| Crystal | Space group | System | Theory | Remark | Result |
|---|---|---|---|---|---|
| Mg2Cd3Se3Te2 | No. 160 | - | PBEsol+D3(BJ) | - | hole conductivity effective mass (directional harmonic mean) 0.262 m₀ |
| PdP2S6 | No. 53 | - | vdW-DF2 | - | volume per atom 24 Å³/atom |
| MgTiRuIr | No. 216 | - | PET-MAD-S 1.6 (machine-learned potential) | - | Voigt–Reuss–Hill shear modulus 90.04 GPa; aggregate Young's modulus Y (VRH) 230.1 GPa; C11 310.8 GPa; C12 103.5 GPa; C44 81.94 GPa; νH 0.278 |
| MgLaAgSi2 | No. 119 | - | LDA | - | density of states N(E) averaged over approximately EF ± 0.2 eV 0.457 states/eV per atom |
| BeLi2SiTe4 | No. 82 | - | LAK | - | volume per atom 29 Å³/atom |
| CdZnSn2As4 | No. 82 | at 6 GPa | PBEsol | without LO-TO splitting | top zone-centre optical mode 263 cm⁻¹ |
| NbV2Zn3 | No. 12 | - | WC | - | calculated band gap Eg 0.0 eV |
| Ba2AlTaO6 | No. 225 | - | r²SCAN | - | a-axis length 7.975 angstrom; calculated density 7.577 g cm⁻³; ⟨dNN⟩ 2.147 angstrom; shortest Al–X distance (X in the first shell) 1.974 angstrom; maximum distance from Al to its first-shell neighbors 1.974 angstrom |
| AgSn2 | No. 194 | - | optB88-vdW | - | calculated band gap Eg 0.0 eV |
| KTlS | No. 156 | - | N12 | - | effective mass of electrons 0.33 m₀ |
| Rb4HFBr2 | No. 10 | - | PBEsol | - | Voigt–Reuss–Hill shear modulus 7.86 GPa; aggregate Young's modulus Y (VRH) 20.07 GPa; νH 0.277; polycrystalline longitudinal sound velocity 2.714 km/s; shear sound speed (polycrystalline) 1.508 km/s |
| Sc4BiSb3Te4 | No. 107 | - | r²SCAN | - | density of states N(E) averaged over approximately EF ± 0.4 eV 0.471 states/eV per atom |